Relaxed structures from a DFT study of an O vacancy near the interface of amorphous Y2O3 on amorphous SiO2

They can include metastable forms and reference structures, such as a clean host or a free molecule. Learned potentials proposed many of the starting structures, and made any amorphous part.

A periodic cell (O259Si70Y80), relaxed in HSE06:
409
Lattice="11 11 0 -11 11 0 0 0 24.2653" pbc="T T T"
Y -9.802 11.947 0.001
Y 1.197 11.948 0.004
Si 1.228 5.87 0.148
Si 1.226 16.886 0.166
Y -1.963 6.689 0.428
Y -1.961 17.698 0.431
O -0.602 2.283 0.541
O -0.242 5.289 0.521
Y -3.712 9.641 0.491
Y 7.291 9.653 0.483
O -0.605 13.279 0.536
O -0.241 16.292 0.526
O 6.951 7.555 0.639
Si -6.737 11.891 0.62
Si 4.26 11.9 0.624
O 1.301 7.412 0.675
O -4.056 7.544 0.662
O 1.289 18.424 0.703
O 2.364 5.126 1.029
O -2.294 11.264 1.023
O 8.706 11.272 1.021
O 2.364 16.145 1.05
O -5.33 11.276 1.056
O 5.669 11.291 1.059
Y -5.877 6.672 1.167
Y 5.135 6.677 1.154
O -5.487 15.57 1.225
O 5.51 15.567 1.226
O -1.864 8.579 1.455
O -1.864 19.587 1.461
O -3.064 3.066 1.697
O -7.177 8.361 1.714
O 3.829 8.361 1.697
O -7.721 12.586 1.736
O 3.271 12.597 1.736
O -3.057 14.069 1.705
O -10.217 11.08 1.907
O 0.774 11.093 1.912
Y -7.252 14.741 2.098
Y 3.748 14.745 2.111
Y -0.937 3.965 2.275
O -2.382 5.83 2.341
Y -0.935 14.976 2.281
O -2.381 16.844 2.344
O -4.169 9.649 2.623
O 6.83 9.658 2.607
Y -3.876 12.085 2.651
Y 7.128 12.088 2.656
Y 2.076 7.078 2.81
Y -0.871 10 2.778
Y 2.073 18.068 2.829
Y -0.862 20.995 2.789
Y -3.367 7.729 3.143
Y 7.635 7.747 3.147
O -5.44 13.68 3.106
O 5.551 13.68 3.115
Y -4.068 4.424 3.218
Y -4.068 15.435 3.21
O -5.115 6.439 3.292
O 5.89 6.453 3.28
Y -9.143 12.082 3.464
Y 1.847 12.103 3.467
O 0.459 2.853 3.559
O 3.311 5.212 3.638
Y 4.793 9.446 3.647
O 0.447 13.859 3.568
O 0.724 8.634 3.706
Y -6.221 9.433 3.659
O 3.31 16.209 3.663
O 0.714 19.614 3.73
O 0.52 5.753 3.792
O 0.511 16.738 3.797
O -2.141 11.528 3.963
O 8.866 11.524 3.958
O -2.201 3.816 4.362
O -1.973 8.772 4.443
O -7.727 10.737 4.439
O 3.294 10.767 4.408
O -2.201 14.85 4.371
O -7.64 7.923 4.485
O 3.363 7.941 4.464
O -4.964 11.363 4.481
O 6.053 11.369 4.495
O -1.971 19.78 4.453
O -8.046 13.556 4.861
O 2.942 13.559 4.88
Y 1.674 4.355 5.027
Y -0.557 7.218 4.957
Y 1.678 15.363 5.047
Y -0.579 18.193 4.963
Y -1.033 2.055 5.111
Y -1.053 13.073 5.116
Y 4.57 6.21 5.152
O -4.705 8.394 5.238
O 6.303 8.417 5.227
Y -5.917 13.196 5.172
Y 5.073 13.191 5.183
Y 4.579 17.203 5.183
O -10.356 11.37 5.277
O 0.649 11.386 5.293
Y -9.078 9.35 5.436
Y 1.943 9.393 5.406
Y -3.421 10.244 5.384
Y 7.598 10.264 5.408
O -4.997 15.32 5.376
O 6.019 15.303 5.391
O -1.829 6.262 6.401
O -1.898 17.328 6.431
O 0.493 3.017 6.547
Y -3.032 4.455 6.53
O 2.946 5.501 6.478
O 0.473 14.038 6.543
Y -3.064 15.487 6.529
O 2.978 16.455 6.531
O 0.671 7.929 6.601
O 8.308 13.142 6.616
O -2.738 13.188 6.603
O 0.697 18.799 6.61
Y -8.879 12.432 6.73
Y 2.111 12.465 6.762
O -6.683 12.482 7.148
O 4.309 12.516 7.177
O -6.807 8.186 7.406
O 4.195 8.234 7.368
O -4.35 10.449 7.438
Y -4.618 7.993 7.479
Y 6.359 7.993 7.461
O -8.862 10.372 7.515
O 2.163 10.398 7.51
O 6.66 10.462 7.467
Y 2.346 7.076 7.911
O -4.308 5.877 7.951
O -4.384 16.873 7.959
Y 2.351 18.023 7.976
Y 0.05 10 8.321
Y -1.017 6.749 8.366
O -2.01 8.899 8.39
Y -6.661 10.276 8.405
Y 4.356 10.313 8.399
Y -3.34 12.198 8.401
Y 7.696 12.21 8.437
Y -0.998 17.787 8.373
O -1.95 19.96 8.43
Y 0.077 21.059 8.44
O -1.902 4.494 8.607
Y -0.108 14.279 8.631
O -1.946 15.527 8.598
Y -0.034 3.271 8.655
O 0.863 5.377 8.671
O 0.837 16.356 8.733
Y -6.686 13.849 8.814
Y 4.31 13.895 8.845
O 2.117 2.154 8.899
O -1.097 12.158 8.914
O 2.123 13.22 8.929
O -1.064 1.192 9.027
O 0.6 8.152 9.166
O 0.628 19.169 9.197
O -4.483 13.926 9.337
O 6.532 13.926 9.321
O -5.109 8.747 9.523
O 5.899 8.734 9.51
Y -3.722 4.959 9.821
Y -3.764 15.977 9.815
O -6.367 12.062 9.911
O 4.628 12.099 9.925
O 2.836 7.062 10.163
O -2.376 6.878 10.32
Y -3.145 9.095 10.305
Y 7.858 9.124 10.303
O -7.742 9.725 10.345
O 0.72 10.668 10.331
O -2.39 17.89 10.332
O 2.793 17.992 10.295
O 3.269 9.766 10.36
O 3.594 4.122 10.495
O -10.267 10.673 10.46
O -3.241 11.256 10.469
O 7.76 11.282 10.515
Y 1.692 5.315 10.617
O 3.63 15.152 10.619
Y 1.648 16.212 10.695
Y 2.565 11.825 10.836
Y -8.411 11.82 10.873
O 0.163 14.415 10.923
O 0.328 3.558 10.979
O -5.461 5.965 11.072
Y 4.605 8.038 11.121
Y 1.366 8.655 11.07
Y -1.091 11.765 11.083
Y 1.38 19.614 11.129
O 5.451 5.915 11.157
Y -6.394 8.052 11.153
Y 9.92 11.8 11.189
O 0.011 6.559 11.434
Y -4.841 12.556 11.511
Y 6.16 12.58 11.531
O -0.01 17.517 11.477
O -1.228 9.506 11.632
Si 4.557 4.674 11.709
Si -1.566 6.422 11.662
Si 4.681 15.753 11.733
Si -1.593 17.415 11.678
O -1.261 20.517 11.651
O -2.21 4.924 11.854
O -2.259 15.925 11.866
O -2.712 13.331 12.039
O 8.336 13.332 12.086
O 5.68 14.589 12.148
O -5.481 14.508 12.182
O 1.031 1.624 12.435
O 6.45 9.025 12.379
O -4.552 9.056 12.392
O 0.861 12.468 12.395
Si 0.656 3.183 12.548
Si 0.485 14.013 12.47
O -6.834 11.864 12.569
O 4.122 11.91 12.56
O 3.353 5.242 12.758
O 3.04 8.258 12.76
O -7.895 8.404 12.829
Si -2.218 3.637 12.893
O -2.037 7.359 12.916
Si -2.279 14.616 12.878
O 1.65 15.071 12.933
O 3.716 16.441 12.931
O -2.042 18.355 12.939
Si -1.431 8.863 13.095
Si -1.453 19.864 13.108
O -0.707 3.394 13.412
O -0.776 14.35 13.419
Si 2.047 4.931 13.705
O 0.049 8.689 13.745
O 0.042 19.722 13.74
Si -4.091 9.7 13.8
Si 6.885 9.681 13.789
Si 2.401 16.206 13.845
O -2.451 9.84 13.877
O 8.523 9.835 13.894
O -4.737 11.24 13.894
O 6.201 11.2 13.865
O 1.113 6.268 13.978
Si 4.54 11.393 14.006
Si -6.396 11.454 14.042
O 1.362 17.454 14
O -3.111 4.067 14.143
O -3.181 15.032 14.127
Si 3.44 8.472 14.294
Si -7.522 8.603 14.372
O 4.014 9.959 14.482
O -6.872 10.039 14.609
Si 0.791 7.652 14.777
Si 0.858 18.784 14.802
O 4.506 7.376 14.853
O -6.536 7.45 14.97
O -4.401 8.851 15.148
O 6.557 8.865 15.149
O -6.908 12.516 15.148
O 2.544 4.579 15.206
O -4.185 6.237 15.228
O 4.07 12.419 15.158
O -4.128 17.261 15.218
O 2.146 8.348 15.253
O 2.145 19.586 15.293
O 2.683 15.745 15.351
Si -3.643 4.75 15.487
Si -3.64 15.758 15.476
Si -5.081 7.49 15.69
Si 5.91 7.474 15.654
O 0.031 4.124 15.965
O 6.137 14.85 16.026
O 0.091 15.222 15.963
O -0.108 7.513 16.1
O -4.879 14.916 16.059
O -0.046 18.539 16.101
Si 1.591 4.054 16.399
O 1.956 13.547 16.42
Si 1.645 15.115 16.421
O 1.956 2.504 16.539
O -2.407 15.756 16.534
O -2.438 4.763 16.581
Si -7.649 12.713 16.571
Si 3.313 12.703 16.55
O -1.663 2.248 16.869
O -1.587 13.265 16.851
Si -1.154 14.818 16.922
Si -1.203 3.79 16.951
O 5.735 7.44 17.283
O -5.196 7.45 17.323
O -8.1 11.341 17.278
O 2.802 11.38 17.309
O 6.838 12.621 17.324
O -4.105 12.675 17.291
Si 5.897 13.96 17.337
O 4.341 13.594 17.416
Si -5.077 13.992 17.352
O -6.622 13.592 17.452
Si -0.451 7.869 17.636
Si -0.421 18.883 17.634
O -1.929 19.446 17.637
O -1.95 8.457 17.663
O 1.714 4.918 17.771
O 1.755 15.885 17.846
Si -2.595 12.544 17.896
Si 8.353 12.513 17.92
O -6.844 9.273 18.031
O 4.158 9.334 17.967
O -4.223 9.702 18.124
O 6.783 9.658 18.091
O -2.062 11.05 18.134
O 8.92 11.032 18.152
Si -5.418 8.65 18.396
Si 5.552 8.651 18.353
O 0.494 8.923 18.427
O 0.499 19.95 18.431
O -0.643 4.009 18.464
O -0.345 6.519 18.476
Si -2.674 9.617 18.512
Si 8.325 9.585 18.498
O -0.636 15.031 18.452
O -0.302 17.531 18.465
Si -7.563 10.6 18.589
Si 3.407 10.617 18.581
O 6.319 14.821 18.645
O -4.649 14.837 18.667
Si 0.446 5.157 18.782
Si 0.458 16.161 18.807
O -6.519 11.611 19.285
O 4.436 11.644 19.276
O -2.621 13.303 19.33
O 8.333 13.284 19.347
O -8.64 10.147 19.698
O 2.367 10.108 19.697
Si 1.068 9.185 19.924
Si -3.832 14.2 19.915
Si 7.127 14.203 19.909
Si 1.069 20.213 19.929
O -5.378 8.412 20.002
O 5.571 8.415 19.961
O 8.476 9.217 20.073
O -2.523 9.261 20.094
O 0.932 5.198 20.305
O 0.902 16.218 20.342
O 1.343 7.792 20.72
Si -5.996 12.115 20.72
Si 4.97 12.123 20.716
O -4.851 13.246 20.711
O 6.1 13.27 20.72
O 1.344 18.817 20.723
O -3.307 4.38 20.832
O 0.039 10.047 20.837
O 0.028 21.064 20.839
O -3.273 15.367 20.856
O 3.293 6.066 21.035
O 3.279 17.081 21.043
Si 1.705 6.281 21.225
Si 1.694 17.307 21.241
O -2.636 6.887 21.333
O 5.653 10.814 21.332
Si -5.52 9.201 21.441
Si 5.459 9.201 21.405
O -5.335 10.813 21.375
O -2.618 17.878 21.36
Si -2.7 8.49 21.481
Si 8.292 8.482 21.478
O -7.235 12.77 21.508
O 3.734 12.758 21.525
O 5.873 6.078 21.644
O -5.141 6.088 21.657
Si -3.594 5.645 21.788
Si -3.581 16.635 21.801
Si 4.374 5.789 22.205
O -6.802 8.837 22.238
O 4.183 8.845 22.213
O 6.895 8.877 22.216
Si 4.36 16.795 22.213
O -4.083 8.882 22.254
Si -0.311 10.022 22.424
Si -0.321 21.032 22.424
O -6.609 15.176 22.501
O 4.373 15.179 22.492
O -1.551 8.922 22.572
O -1.574 19.947 22.572
O 1.307 6.02 22.762
Si -7.354 13.759 22.787
Si 3.631 13.764 22.793
O 1.305 17.06 22.782
O -0.819 11.446 23.038
O 10.185 11.459 23.041
O -3.233 5.248 23.305
O 0.999 9.775 23.276
O -2.984 12.882 23.336
O 8.019 12.891 23.332
O -3.235 16.243 23.322
O 0.99 20.771 23.273
O 2.211 2.707 23.41
O 2.2 13.721 23.426
O 4.035 6.607 23.53
O 4.021 17.603 23.544
Y -8.14 8.727 23.937
Y 2.869 8.729 23.925
O -6.263 13.183 23.928
O 4.731 13.192 23.927
O -7.718 10.903 24.115
O 3.284 10.908 24.12
Y -4.2 14.406 24.137
Y 6.796 14.411 24.131
Si -1.749 12.341 24.166
Si 9.251 12.35 24.168
